{"formula": "Zr₂Te₃F₂", "sg": "P2/m", "xc": "r2SCAN+rVV10", "magnetic moment [μB per atom]": 0.00}
{"formula": "ZrTa₄Mn₅", "sg": "R3̄m", "xc": "r²SCAN", "magnetic moment [μB per atom]": 0.00}
{"formula": "MnF₃ (manganese(III) fluoride)", "sg": "Pm3̄m", "xc": "r2SCAN+U", "magnetic moment [μB per atom]": 1.00}
{"formula": "Zn₂Ti₂O₅", "sg": "C2/m", "xc": "r2SCAN+U", "magnetic moment [μB per atom]": 0.00}
{"formula": "Sc₃V₃CH", "sg": "Cm", "xc": "r²SCAN", "remark": "the magnetic order is undecided", "magnetic moment [μB per atom]": 0.12}
{"formula": "CuGaSi₂", "sg": "P3m1", "xc": "r²SCAN", "magnetic moment [μB per atom]": 0.00}
{"formula": "ZrSeF₂", "sg": "P1̄", "xc": "r2SCAN+rVV10", "magnetic moment [μB per atom]": 0.00}
{"formula": "LaMnF6", "sg": "Pnma", "xc": "r2SCAN+U", "magnetic moment [μB per atom]": 0.00}